{"compound": "HgS3Zn2", "space_group": "Cmc21", "method": "r2SCAN+rVV10", "energy of formation [eV per atom]": -0.7}